First-principles data

Q: What does HSE06 ΔSCF on r2SCAN geometries give for an In atom (with a share of the trapped electrons; neighbours O at 2.11, 2.16 and 2.34 Å; nearest metal Ga at 2.65 Å; 2.75 Å from the defect) at interstitial H (charge -1; as a hydroxyl; nearest metals Ga at 2.3 Å, In at 2.5 Å, In at 2.7 Å, In at 2.9 Å and Zn at 3.2 Å) in amorphous oxide with a metal composition of In:Ga:Zn = 2:2:1 (remark: not checked against measurements; a learned potential made the glass; metals trap two of the electrons, and in HSE06 such forms are almost never as stable as charge +1; without the cell's charged background, about 0.2 eV higher per unit of positive charge)?
A: The In 3d core-level shift (CLS) from the mean In binding energy in the pristine film is 0.03 eV.

Task: estimate the r2SCAN ΔSCF result for an In atom (neighbours O at 2.13, 2.17, 2.17, 2.21 and 2.35 Å; nearest metal Zn at 3.06 Å; 2.86 Å from the defect) at interstitial H (charge +1; as a hydroxyl; nearest metals In at 2.6 Å, In at 2.6 Å, In at 2.7 Å, Ga at 2.8 Å and Ga at 2.8 Å) in low-density a-InGaZnO<sub>4</sub> model with ρ = 5.53 g·cm⁻³ (remark: not checked against measurements; a learned potential made the glass; includes a lasting rearrangement of the glass; without the cell's charged background, about 0.2 eV higher per unit of positive charge).
Answer: In 3d core-level shift (CLS) from the mean In binding energy in the pristine film 0.68 eV

Task: estimate the HSE06 ΔSCF on r2SCAN geometries result for an In atom (neighbours O at 2.03, 2.11, 2.18, 2.22 and 2.31 Å; nearest metal In at 3.00 Å; 2.0 Å from the defect) at an O vacancy (charge +2; the missing O was bonded to 2 In and 2 Zn; nearest metals In at 2.0 Å, Zn at 2.4 Å, In at 2.5 Å, Zn at 3.2 Å and Zn at 3.3 Å) in amorphous oxide with a metal composition of In:Ga:Zn = 1:1:2 (remark: not checked against measurements; a learned potential made the glass; includes a lasting rearrangement of the glass; without the cell's charged background, about 0.2 eV higher per unit of positive charge).
Answer: In 3d core-level shift (CLS) from the mean In binding energy in the pristine film 0.46 eV

Q: What does r2SCAN ΔSCF give for an In atom (with a share of the trapped electrons; neighbours O at 2.07, 2.18, 2.26 and 2.29 Å; nearest metal Ga at 2.70 Å; 1.71 Å from the defect) at an O vacancy (charge 0; the missing O was bonded to 2 In and 1 Ga; nearest metals Ga at 1.6 Å, In at 1.7 Å, In at 2.2 Å, Zn at 2.7 Å and Ga at 2.7 Å) in amorphous oxide with a metal composition of In:Ga:Zn = 1:3:2 (remark: not checked against measurements; a learned potential made the glass)?
A: The In 3d core-level shift (CLS) from the mean In binding energy in the pristine film is 0.07 eV.

Q: What does r2SCAN ΔSCF give for an In atom (neighbours O at 2.07, 2.10, 2.12, 2.21, 2.30 and 2.33 Å; nearest metal Zn at 2.97 Å) in amorphous oxide with a metal composition of In:Ga:Zn = 1:1:4 (quenched structure 4, no defects) (remark: not checked against measurements; a learned potential made the glass)?
A: The In 3d core-level shift (CLS) from the mean In binding energy in the pristine film is -0.05 eV.

Q: What does HSE06 ΔSCF on r2SCAN geometries give for an In atom (neighbours O at 2.11, 2.23, 2.24, 2.25 and 2.62 Å; H at 1.73 Å; nearest metal Ga at 3.12 Å; 1.73 Å from the defect) at interstitial H (charge -1; as H on metal; nearest metals In at 1.7 Å, Ga at 2.6 Å, Zn at 2.7 Å, Ga at 2.8 Å and Zn at 3.1 Å) in amorphous In-Ga-Zn oxide (In:Ga:Zn = 2:1:3) (remark: not checked against measurements; a learned potential made the glass; usually not the lowest form at this charge; includes a lasting rearrangement of the glass; without the cell's charged background, about 0.2 eV higher per unit of positive charge)?
A: The In 3d core-level shift (CLS) from the mean In binding energy in the pristine film is -0.09 eV.

Task: estimate the LAK ΔSCF on r2SCAN geometries result for an In atom (neighbours O at 2.01, 2.09, 2.20, 2.23 and 2.26 Å; nearest metal Ga at 3.04 Å) in amorphous InGaO_x (In/Ga = 1/2) (quenched structure 2, no defects) (remark: not checked against measurements; a learned potential made the glass).
Answer: In 3d core-level shift (CLS) from the mean In binding energy in the pristine film 0.35 eV

Q: What does LAK ΔSCF on r2SCAN geometries give for an In atom (neighbours O at 2.12, 2.14, 2.19, 2.20, 2.23 and 2.25 Å; nearest metal Zn at 3.17 Å) in amorphous oxide with a metal composition of In:Ga:Zn = 4:2:3 (quenched structure 1, no defects) (remark: not checked against measurements; a learned potential made the glass)?
A: The In 3d core-level shift (CLS) from the mean In binding energy in the pristine film is -0.50 eV.

Task: estimate the LAK ΔSCF on r2SCAN geometries result for an In atom (with a share of the trapped electrons; neighbours O at 2.16, 2.23, 2.24, 2.31 and 2.34 Å; nearest metal In at 2.96 Å; 2.6 Å from the defect) at interstitial H (charge -1; as a hydroxyl; nearest metals Zn at 2.4 Å, Zn at 2.4 Å, In at 2.6 Å, In at 2.7 Å and In at 2.9 Å) in amorphous In-Ga-Zn oxide (In:Ga:Zn = 3:1:2) (remark: not checked against measurements; a learned potential made the glass; the structure isn't a minimum in HSE06; it may ionize in a larger cell; metals trap two of the electrons, and in HSE06 such forms are almost never as stable as charge +1; includes a lasting rearrangement of the glass; without the cell's charged background, about 0.2 eV higher per unit of positive charge).
Answer: In 3d core-level shift (CLS) from the mean In binding energy in the pristine film -0.04 eV

Task: estimate the HSE06 ΔSCF on r2SCAN geometries result for an In atom (with a share of the trapped electrons; neighbours O at 2.11, 2.26 and 2.28 Å; nearest metal In at 3.06 Å; 1.67 Å from the defect) at an O vacancy (charge 0; the missing O was bonded to 4 In; nearest metals In at 1.7 Å, In at 2.2 Å, In at 2.3 Å, In at 2.6 Å and Zn at 3.1 Å) in amorphous InZnO_x (In/Zn = 1/1) (remark: not checked against measurements; a learned potential made the glass; includes a lasting rearrangement of the glass).
Answer: In 3d core-level shift (CLS) from the mean In binding energy in the pristine film -0.12 eV

Task: estimate the HSE06 ΔSCF on r2SCAN geometries result for an In atom (neighbours O at 2.09, 2.10, 2.15, 2.16, 2.19 and 2.58 Å; nearest metal Zn at 3.03 Å) in amorphous oxide with a metal composition of In:Ga:Zn = 2:1:1 (quenched structure 7, no defects) (remark: not checked against measurements; a learned potential made the glass).
Answer: In 3d core-level shift (CLS) from the mean In binding energy in the pristine film -0.32 eV

Q: What does HSE06 ΔSCF on r2SCAN geometries give for an In atom (with a share of the trapped electrons; neighbours O at 2.23, 2.24 and 2.33 Å; nearest metal Zn at 3.00 Å; 2.3 Å from the defect) at an O vacancy holding one H (charge -1; as H on metal; the missing O was bonded to 3 In and 1 Ga; nearest metals Ga at 2.3 Å, In at 2.3 Å, In at 2.4 Å, In at 2.5 Å and Zn at 3.1 Å) in amorphous In-Ga-Zn oxide (In:Ga:Zn = 1:2:1) (remark: not checked against measurements; a learned potential made the glass; it may ionize in a larger cell; metals trap two of the electrons, and in HSE06 such forms are almost never as stable as charge +1; includes a lasting rearrangement of the glass; without the cell's charged background, about 0.2 eV higher per unit of positive charge)?
A: The In 3d core-level shift (CLS) from the mean In binding energy in the pristine film is -0.70 eV.

Task: estimate the r2SCAN ΔSCF result for a random atom in amorphous In-Ga oxide (In:Ga = 2:1) (defect-free) (remark: not checked against measurements; a learned potential made the glass).
Answer: highest In 3d core-level shift among 4 sites, relative to the mean In 3d binding energy of the defect-free film -0.02 eV, 1σ scatter in ΔE<sub>B</sub>(In 3d) over 4 sites 0.04 eV, O 1s BE shift vs. the defect-free film's O mean (average of 16 sites) 0.20 eV, O 1s BE shift vs. the defect-free film's O mean (lowest of 16 sites) -0.68 eV, highest O 1s core-level shift among 16 sites, relative to the mean O 1s binding energy of the defect-free film 1.03 eV and 1σ scatter in ΔE<sub>B</sub>(O 1s) over 16 sites 0.56 eV

Q: What does r2SCAN ΔSCF give for an In atom (neighbours O at 2.08, 2.16, 2.22, 2.24 and 2.31 Å; H at 1.96 Å; nearest metal In at 3.04 Å; 1.96 Å from the defect) at an O vacancy holding one H (charge +1; as H on metal; the missing O was bonded to 3 In and 1 Ga; nearest metals In at 2.0 Å, In at 2.2 Å, In at 2.3 Å, Ga at 2.9 Å and In at 3.7 Å) in amorphous InGaO_x (In/Ga = 3/1) (remark: not checked against measurements; a learned potential made the glass; without the cell's charged background, about 0.2 eV higher per unit of positive charge)?
A: The In 3d core-level shift (CLS) from the mean In binding energy in the pristine film is 0.12 eV.

Q: What does LAK ΔSCF on r2SCAN geometries give for an In atom (with a share of the trapped electrons; neighbours O at 2.11, 2.20, 2.21 and 2.22 Å; nearest metal In at 3.11 Å; 1.69 Å from the defect) at an O vacancy (charge 0; the missing O was bonded to 3 In; nearest metals In at 1.7 Å, In at 2.0 Å, In at 2.6 Å, In at 3.8 Å and In at 3.8 Å) in amorphous In2O3 (remark: not checked against measurements; a learned potential made the glass; it may ionize in a larger cell)?
A: The In 3d core-level shift (CLS) from the mean In binding energy in the pristine film is -0.31 eV.

Q: What does LAK ΔSCF on r2SCAN geometries give for an In atom (neighbours O at 2.10, 2.16, 2.17 and 2.36 Å; H at 1.85 Å; nearest metal Zn at 2.96 Å; 1.85 Å from the defect) at an O vacancy holding one H (charge -1; as H on metal; the missing O was bonded to 3 In and 1 Zn; nearest metals In at 1.7 Å, In at 2.0 Å, In at 2.3 Å, In at 3.5 Å and In at 3.9 Å) in amorphous In-Ga-Zn oxide (In:Ga:Zn = 10:1:1) (remark: not checked against measurements; a learned potential made the glass; it may ionize in a larger cell; metals trap two of the electrons, and in HSE06 such forms are almost never as stable as charge +1; without the cell's charged background, about 0.2 eV higher per unit of positive charge)?
A: The In 3d core-level shift (CLS) from the mean In binding energy in the pristine film is 0.19 eV.

Q: What does r2SCAN ΔSCF on HSE06 geometries give for an In atom (bonded to 5 O at 2.01 to 2.15 Å; 4.8 Å into the amorphous InGaZnO4 from the interface) in a stack of amorphous SiO2 on amorphous InGaZnO4 (remark: atoms' shifts narrowly missed their lab check; one small model of the interface)?
A: The In 3d core-electron binding energy shift (ΔCEBE), with the a-InGaZnO<sub>4</sub> interior average set to zero is -0.12 eV.

Task: estimate the HSE06 ΔSCF on r2SCAN geometries result for an In atom (neighbours O at 2.07, 2.11, 2.13, 2.21, 2.24 and 2.35 Å; nearest metal Zn at 3.06 Å; 2.6 Å from the defect) at interstitial H (charge +1; as a hydroxyl; nearest metals Zn at 2.3 Å, In at 2.6 Å, In at 2.6 Å, Zn at 2.6 Å and In at 2.9 Å) in amorphous In-Zn oxide (In:Zn = 2:1) (remark: not checked against measurements; a learned potential made the glass; without the cell's charged background, about 0.2 eV higher per unit of positive charge).
Answer: In 3d core-level shift (CLS) from the mean In binding energy in the pristine film -0.24 eV

Task: estimate the r2SCAN ΔSCF result for a nitrogen–indium defect pair (N<sub>Si</sub>–In<sub>Si</sub>) in silicon (charge 0, atom: In with 1 N at 2.51 Å and 3 Si at 2.55 Å, part of the defect) (remark: such values missed their lab check, which had only other elements; one k-point can split like atoms by about 0.3 eV).
Answer: In 3d core-level binding energy shift relative to substitutional In on the Si site in charge state -1 1.11 eV, In 3d BE shift due to initial-state effects, relative to the In-on-Si defect at q = -1 0.91 eV and core-hole screening contribution to the In 3d binding-energy shift with respect to substitutional In_Si with charge -1 0.20 eV

Task: estimate the HSE06 ΔSCF on r2SCAN geometries result for an In atom (with a share of the trapped electrons; neighbours O at 2.04, 2.18, 2.19 and 2.50 Å; nearest metal Ga at 2.94 Å; 4.62 Å from the defect) at an O vacancy holding one H (charge -1; as H on metal; the missing O was bonded to 2 In and 2 Ga; nearest metals In at 2.0 Å, In at 2.3 Å, Ga at 2.3 Å, Ga at 2.3 Å and In at 2.9 Å) in amorphous oxide with a metal composition of In:Ga:Zn = 3:2:1 (remark: not checked against measurements; a learned potential made the glass; it may ionize in a larger cell; metals trap two of the electrons, and in HSE06 such forms are almost never as stable as charge +1; without the cell's charged background, about 0.2 eV higher per unit of positive charge).
Answer: In 3d core-level shift (CLS) from the mean In binding energy in the pristine film -1.05 eV

Q: What does LAK ΔSCF on r2SCAN geometries give for an In atom (with a share of the trapped electrons; neighbours O at 2.12, 2.15, 2.23 and 2.42 Å; nearest metal In at 2.95 Å; 1.82 Å from the defect) at an O vacancy holding one H (charge -1; as H on metal; the missing O was bonded to 2 In, 1 Ga and 1 Zn; nearest metals In at 1.5 Å, In at 1.8 Å, In at 2.6 Å, In at 2.8 Å and Ga at 3.4 Å) in amorphous oxide with a metal composition of In:Ga:Zn = 2:3:1 (remark: not checked against measurements; a learned potential made the glass; metals trap two of the electrons, and in HSE06 such forms are almost never as stable as charge +1; without the cell's charged background, about 0.2 eV higher per unit of positive charge)?
A: The In 3d core-level shift (CLS) from the mean In binding energy in the pristine film is 0.22 eV.

Task: estimate the r2SCAN ΔSCF on HSE06 geometries result for an In atom (bonded to 6 O at 2.09 to 2.48 Å; 3.6 Å into the amorphous InGaZn4O7 from the interface) in a stack of a-Al<sub>2</sub>O<sub>3</sub>/a-InGaZn<sub>4</sub>O<sub>7</sub> stack (remark: atoms' shifts narrowly missed their lab check; one small model of the interface).
Answer: In 3d core-electron binding energy shift (ΔCEBE), with the a-InGaZn<sub>4</sub>O<sub>7</sub> interior average set to zero 0.06 eV

Q: What does HSE06 ΔSCF give for an In atom (bonded to 5 O at 2.00 to 2.34 Å; 2.7 Å into the amorphous In3GaZn2O8 from the interface) in a stack of a-Al<sub>2</sub>O<sub>3</sub>/a-In<sub>3</sub>GaZn<sub>2</sub>O<sub>8</sub> stack (remark: atoms' shifts narrowly missed their lab check; one small model of the interface)?
A: The In 3d core-electron binding energy shift (ΔCEBE), with the a-In<sub>3</sub>GaZn<sub>2</sub>O<sub>8</sub> interior average set to zero is -0.04 eV.

Q: What does LAK ΔSCF on r2SCAN geometries give for an In atom (neighbours O at 2.10, 2.12, 2.13, 2.13 and 2.17 Å; nearest metal Zn at 2.94 Å; 2.32 Å from the defect) at an O vacancy (charge +2; the missing O was bonded to 2 In, 1 Ga and 1 Zn; nearest metals In at 2.3 Å, In at 2.3 Å, Zn at 2.5 Å, Ga at 2.9 Å and In at 3.3 Å) in amorphous oxide with a metal composition of In:Ga:Zn = 5:1:3 (remark: not checked against measurements; a learned potential made the glass; the structure isn't a minimum in HSE06; includes a lasting rearrangement of the glass; without the cell's charged background, about 0.2 eV higher per unit of positive charge)?
A: The In 3d core-level shift (CLS) from the mean In binding energy in the pristine film is 0.29 eV.